DFT results

Q: What does HSE06 trap levels in a multiphonon trap-assisted tunnelling and Tsu-Esaki device model give for isolated tin in 2-nm-thick HfO₂ atop 1.6-nm-thick SiO₂ with a dipole potential step of +0.3 V?
A: The log₁₀ of the leakage current density through the gate stack in A/cm² is -4.67.